DFT results

HSE06+D3 predicts that S [C2/c] (remark: doubtful) has an electron effective mass m* of 0.53 mₑ.
LDA gives tetragonal Pb2SSe [P4mm, #99] (remark: doubtful: the gap is so narrow that the bands may be inverted) an electron effective mass m* of 0.19 mₑ.
r2SCAN+D3(BJ) gives triclinic C3H3N7O3 [P-1, #2] (-0.8% equibiaxial strain in (100)) an electron effective mass m* of 9.07 mₑ.
vdW-DF-cx gives triclinic C24H20ClNO2Se2 [P-1, #2] (remark: doubtful) an electron effective mass m* of 6.71 mₑ.
PBEsol gives tetragonal Sr3AsClBr2 [P4/mmm, #123] (+0.5% equibiaxial strain in (001)) an electron effective mass m* of 0.38 mₑ.
r2SCAN predicts that Ge [P43212] (-0.5% biaxial strain in the (001) plane) has an electron effective mass m* of 0.10 mₑ. Measurements on unstrained Ge (Fd-3m) find an electron mass of 1.64 m_e (heavy electrons (larger of two masses)).
HSE06 gives K2CdSnBr6 [R3] an electron effective mass m* of 0.38 mₑ.
PBEsol+D3 predicts that rhombohedral table salt [R3m, #160] has an electron effective mass m* of 0.48 mₑ.
LDA (VWN) predicts that cubic perovskite lead hafnium oxide has an electron effective mass m* of 0.26 mₑ.
LDA predicts that orthorhombic lead tetroxide [Pbam, #55] (at 9 GPa) has an electron effective mass m* of 0.45 mₑ.
LMBJ predicts that tetragonal ZnCdTe2 [P-4m2, #115] has an electron effective mass m* of 0.15 mₑ.
PBEsol predicts that BaLiBiTe3 [P21/m] has an electron effective mass m* of 0.20 mₑ.
PBEsol gives Ca2SnO4 [Pbam] (+3% biaxial strain in the (010) plane, other dimensions held) an electron effective mass m* of 0.35 mₑ.
r2SCAN gives monoclinic scandium orthotantalate [P2_1, #4] an electron effective mass m* of 2.26 mₑ.
WC gives KTlO [C2/m] (-2.4% uniaxial strain along [010]) an electron effective mass m* of 0.38 mₑ.
r2SCAN gives trigonal SrMg2Sb2O8 [P-3, #147] (at the lattice parameters of SrMg2P2O8) an electron effective mass m* of 0.48 mₑ.